crystal & space group & expt. & method & E$_{f}$ [eV per atom] \\
\hline
TlRh5S8 & P-1 & - & r2SCAN & -0.58 \\
CuNOF4 & I4cm & - & r2SCAN+U+rVV10 & -1.08 \\
ThTiO$_{4}$ & I4$_{1}$/a, no. 88 & - & r2SCAN & -3.75 \\
Li$_{5}$AuB$_{6}$C$_{6}$ & R$\bar{3}$m, no. 166 & - & r2SCAN & -0.32 \\
Ti$_{2}$Fe$_{2}$Ir$_{2}$ZnSi & P$\bar{4}$m2, no. 115 & - & r2SCAN & -0.59 \\
YTe2Se & Cmcm & - & vdW-DF3-opt2 & -1.11 \\
boron nitride & Pm$\bar{3}$n, no. 223 & BN (hexagonal, P63/mmc): formation enthalpy -254.4 kJ/mol (298 K) & r2SCAN & 0.12 \\
Be$_{2}$GaC & R$\bar{3}$m, no. 166 & - & r2SCAN & 0.03 \\
Mg$_{5}$Te$_{4}$S & I$\bar{4}$m2, no. 119 & - & r2SCAN+rVV10 & -1.12 \\
BeAl$_{10}$O$_{16}$ & R3m, no. 160 & - & r2SCAN & -3.24 \\
SrLaTi2O5N & Pc & - & r2SCAN & -3.21 \\
Ca$_{3}$YMg$_{2}$C$_{6}$P$_{4}$ & P3m1, no. 156 & - & r2SCAN & -0.81 \\
Cu$_{2}$Ga$_{2}$SeS$_{3}$ & C2, no. 5 & - & r2SCAN+rVV10 & -0.67 \\
LuNbO$_{3}$ & Pnma, no. 62 & - & r2SCAN+rVV10 & -3.06 \\
orthorhombic cadmium titanium oxide & Pnma, no. 62 & CdTiO3 (phase not stated): formation enthalpy -1231.8 kJ/mol (298 K) & HSE06 & -2.35 \\
HfNiGe & F-43m & - & r2SCAN & -0.80 \\